a-Ga-Zn-O (cation ratio Ga:Zn = 1:2), Ga atom (bonded to 5 O; 3.61 Å from the defect) at an O vacancy (charge +2; the missing O was bonded to 1 Ga and 2 Zn; nearest metals Zn at 2.3 Å, Zn at 2.6 Å, Ga at 2.9 Å, Zn at 3.1 Å and Zn at 3.1 Å) by HSE06 on r²SCAN geometries (remark: such values missed their lab check; a learned potential made the glass) => quadrupole coupling C_Q of ⁷¹Ga 18.3 MHz
a-In-Ga-O (cation ratio In:Ga = 3:1), Ga atom (neighbours O at 1.81, 1.87 and 1.87 Å; H at 1.56 Å; nearest metal Ga at 3.04 Å; 1.56 Å from the defect) at an O vacancy holding one H (charge -1; as H on metal; the missing O was bonded to 2 In and 2 Ga; nearest metals Ga at 1.8 Å, In at 2.3 Å, In at 2.6 Å, Ga at 3.4 Å and Ga at 3.5 Å) by LAK on r²SCAN geometries (remark: such values missed their lab check; a learned potential made the glass; the structure isn't a minimum in HSE06; it may ionize in a larger cell; metals trap two of the electrons, and in HSE06 such forms are almost never as stable as charge +1; includes a lasting rearrangement of the glass) => quadrupole coupling C_Q of ⁷¹Ga 20.0 MHz, field-gradient asymmetry η 0.69
a-In-Ga-O (cation ratio In:Ga = 1:1), Ga atom (bonded to 5 O; to 4 O without the defect; 2.28 Å from the defect) at an O vacancy (charge +2; the missing O was bonded to 1 In and 2 Ga; nearest metals Ga at 1.8 Å, Ga at 2.3 Å, In at 2.5 Å, In at 3.1 Å and In at 3.4 Å) by LAK on r²SCAN geometries (remark: such values missed their lab check; a learned potential made the glass) => quadrupole coupling C_Q of ⁷¹Ga -19.4 MHz
a-In–Ga–Zn–O with cation ratio In:Ga:Zn = 2:1:3, Ga atom (neighbours O at 1.82, 1.86 and 1.90 Å; H at 1.55 Å; nearest metal Zn at 3.04 Å; 1.55 Å from the defect) at an O vacancy with one H 2.2 Å away (charge -1; as H on metal; the missing O was bonded to 1 Ga and 2 Zn; the metals nearest to the vacant site are In at 1.6 Å, In at 1.8 Å, Ga at 2.5 Å, Zn at 2.6 Å and Zn at 3.2 Å) by r2SCAN (remark: such values missed their lab check; a learned potential made the glass; the structure isn't a minimum in HSE06; metals trap two of the electrons, and in HSE06 such forms are almost never as stable as charge +1; includes a lasting rearrangement of the glass) => quadrupole coupling C_Q of ⁷¹Ga -17.0 MHz, field-gradient asymmetry η 0.59
amorphous-phase Ga2O3, Ga atom (bonded to 4 O; 3.93 Å from the defect) at an O vacancy with one H 2.6 Å away (charge -1; as H on metal; the missing O was bonded to 4 Ga; the metals nearest to the vacant site are Ga at 1.5 Å, Ga at 1.8 Å, Ga at 2.3 Å, Ga at 2.3 Å and Ga at 3.3 Å) by LAK on r²SCAN geometries (remark: such values missed their lab check; a learned potential made the glass; metals trap two of the electrons; the sign means little, as η is near 1) => quadrupole coupling C_Q of ⁷¹Ga -17.5 MHz
amorphous In-Ga oxide (In:Ga = 1:5), Ga atom (bonded to 5 O; 2.43 Å from the defect) at interstitial H (charge -1; as a hydroxyl; nearest metals Ga at 2.4 Å, In at 2.6 Å, Ga at 2.6 Å, Ga at 2.9 Å and In at 3.2 Å) by HSE06 on r²SCAN geometries (remark: such values missed their lab check; a learned potential made the glass; metals trap two of the electrons, and in HSE06 such forms are almost never as stable as charge +1; includes a lasting rearrangement of the glass) => quadrupole coupling C_Q of ⁷¹Ga 12.3 MHz
a-In–Ga–Zn–O with cation ratio In:Ga:Zn = 5:1:6, Ga atom (neighbours O at 1.85, 1.86 and 1.91 Å; H at 1.55 Å; nearest metal Zn at 2.96 Å; 1.55 Å from the defect) at an O vacancy holding two H (charge 0; as one H on metal and a hydroxyl; the missing O was bonded to 2 In and 1 Ga; nearest metals Ga at 1.9 Å, In at 2.3 Å, In at 2.5 Å, Zn at 3.2 Å and Zn at 3.8 Å) by r2SCAN (remark: such values missed their lab check; a learned potential made the glass; it may ionize in a larger cell) => quadrupole coupling C_Q of ⁷¹Ga -26.0 MHz, field-gradient asymmetry η 0.35
a-Ga-Zn-O (cation ratio Ga:Zn = 5:1), Ga atom (bonded to 4 O; 3.56 Å from the defect) at an O vacancy (charge +2; the missing O was bonded to 2 Ga and 1 Zn; nearest metals Ga at 1.6 Å, Ga at 2.4 Å, Zn at 2.8 Å, Ga at 3.4 Å and Ga at 3.6 Å) by LAK on r²SCAN geometries (remark: such values missed their lab check; a learned potential made the glass) => quadrupole coupling C_Q of ⁷¹Ga 19.5 MHz
a-Ga-Zn-O (cation ratio Ga:Zn = 2:1), Ga atom (bonded to 4 O; 3.43 Å from the defect) at an O vacancy (charge 0; the missing O was bonded to 3 Ga; nearest metals Ga at 1.4 Å, Ga at 1.5 Å, Ga at 2.8 Å, Ga at 3.4 Å and Ga at 3.6 Å) by HSE06 on r²SCAN geometries (remark: such values missed their lab check; a learned potential made the glass; includes a lasting rearrangement of the glass) => quadrupole coupling C_Q of ⁷¹Ga -21.3 MHz
a-In–Ga–Zn–O with cation ratio In:Ga:Zn = 2:3:1, Ga atom (bonded to 4 O at 1.82 to 1.86 Å), defect-free quenched configuration #3 by r2SCAN (remark: such values missed their lab check; a learned potential made the glass) => quadrupole coupling C_Q of ⁷¹Ga 10.1 MHz, field-gradient asymmetry η 0.47
a-In-Ga-O (cation ratio In:Ga = 1:2), Ga atom (bonded to 6 O; 3.94 Å from the defect) at interstitial H (charge +1; as a hydroxyl; nearest metals Ga at 2.6 Å, Ga at 2.6 Å, Ga at 2.7 Å, Ga at 3.1 Å and In at 3.3 Å) by HSE06 on r²SCAN geometries (remark: such values missed their lab check; a learned potential made the glass; includes a lasting rearrangement of the glass) => quadrupole coupling C_Q of ⁷¹Ga 8.5 MHz
a-In–Ga–Zn–O with cation ratio In:Ga:Zn = 3:2:1, Ga atom (bonded to 6 O; 3.91 Å from the defect) at an O vacancy (charge 0; the missing O was bonded to 1 In, 2 Ga and 1 Zn; nearest metals Ga at 1.8 Å, In at 1.8 Å, Zn at 2.5 Å, Ga at 2.5 Å and Ga at 3.5 Å) by LAK on r²SCAN geometries (remark: such values missed their lab check; a learned potential made the glass) => quadrupole coupling C_Q of ⁷¹Ga 15.8 MHz
amorphous phase of InGaZnO4 (270 K/ps quench), Ga atom (bonded to 4 O; 3.79 Å from the defect) at an O vacancy (charge +2; the missing O was bonded to 1 In, 1 Ga and 1 Zn; nearest metals Zn at 1.9 Å, In at 2.2 Å, Zn at 2.5 Å, Ga at 3.1 Å and Zn at 3.4 Å) by HSE06 on r²SCAN geometries (remark: such values missed their lab check; a learned potential made the glass; includes a lasting rearrangement of the glass) => quadrupole coupling C_Q of ⁷¹Ga 14.4 MHz
a-In–Ga–Zn–O with cation ratio In:Ga:Zn = 2:1:2, Ga atom (bonded to 5 O; 3.12 Å from the defect) at an O vacancy with one H 3.5 Å away (charge -1; as H on metal; the missing O was bonded to 2 In and 1 Zn; the metals nearest to the vacant site are In at 1.6 Å, Zn at 1.7 Å, Zn at 1.8 Å, In at 3.6 Å and Zn at 4.0 Å) by HSE06 on r²SCAN geometries (remark: such values missed their lab check; a learned potential made the glass; metals trap two of the electrons, and in HSE06 such forms are almost never as stable as charge +1) => quadrupole coupling C_Q of ⁷¹Ga 25.9 MHz
a-In–Ga–Zn–O with cation ratio In:Ga:Zn = 1:4:1, Ga atom (bonded to 4 O; 3.30 Å from the defect) at interstitial H (charge -1; as a hydroxyl; nearest metals Ga at 2.4 Å, In at 2.4 Å, Ga at 2.5 Å, Zn at 2.6 Å and Ga at 2.7 Å) by HSE06 on r²SCAN geometries (remark: such values missed their lab check; a learned potential made the glass; metals trap two of the electrons, and in HSE06 such forms are almost never as stable as charge +1; the sign means little, as η is near 1) => quadrupole coupling C_Q of ⁷¹Ga 14.6 MHz
a-In-Ga-O (cation ratio In:Ga = 2:1), Ga atom (bonded to 5 O; 3.72 Å from the defect) at an O vacancy with one H 2.8 Å away (charge -1; as H on metal; the missing O was bonded to 2 In and 2 Ga; the metals nearest to the vacant site are In at 1.8 Å, Ga at 1.9 Å, In at 2.2 Å, Ga at 2.5 Å and Ga at 3.6 Å) by LAK on r²SCAN geometries (remark: such values missed their lab check; a learned potential made the glass; metals trap two of the electrons, and in HSE06 such forms are almost never as stable as charge +1; includes a lasting rearrangement of the glass) => quadrupole coupling C_Q of ⁷¹Ga -5.6 MHz
a-In–Ga–Zn–O with cation ratio In:Ga:Zn = 3:1:2, Ga atom (bonded to 4 O; to 5 O without the defect; 1.96 Å from the defect) at an O vacancy (charge +2; the missing O was bonded to 2 In, 1 Ga and 1 Zn; nearest metals In at 1.9 Å, Ga at 2.0 Å, In at 2.6 Å, In at 2.9 Å and Zn at 3.2 Å) by LAK on r²SCAN geometries (remark: such values missed their lab check; a learned potential made the glass; includes a lasting rearrangement of the glass) => quadrupole coupling C_Q of ⁷¹Ga 19.9 MHz
amorphous In-Ga-Zn oxide (In:Ga:Zn = 1:3:6), Ga atom (bonded to 5 O; 2.37 Å from the defect) at interstitial H (charge +1; as a hydroxyl; nearest metals Ga at 2.4 Å, Ga at 2.5 Å, Zn at 2.6 Å, Zn at 2.7 Å and Ga at 2.9 Å) by HSE06 on r²SCAN geometries (remark: such values missed their lab check; a learned potential made the glass) => quadrupole coupling C_Q of ⁷¹Ga -15.8 MHz
amorphous In-Ga-Zn oxide (In:Ga:Zn = 2:1:1), Ga atom (bonded to 5 O at 1.82 to 2.31 Å), defect-free, quenched sample 8 by HSE06 on r²SCAN geometries (remark: such values missed their lab check; a learned potential made the glass) => quadrupole coupling C_Q of ⁷¹Ga -22.5 MHz
a-Ga-Zn-O (cation ratio Ga:Zn = 1:1), Ga atom (bonded to 5 O; 3.26 Å from the defect) at an O vacancy holding one H (charge -1; as H on metal; the missing O was bonded to 1 Ga and 3 Zn; nearest metals Zn at 1.7 Å, Zn at 1.9 Å, Ga at 2.2 Å, Zn at 2.6 Å and Ga at 3.2 Å) by r2SCAN (remark: such values missed their lab check; a learned potential made the glass; metals trap two of the electrons) => quadrupole coupling C_Q of ⁷¹Ga -14.2 MHz, field-gradient asymmetry η 0.57